optB86b-vdW run on HfTe, (11-20) film, about 7 Å thick finished: EA = 3.78 eV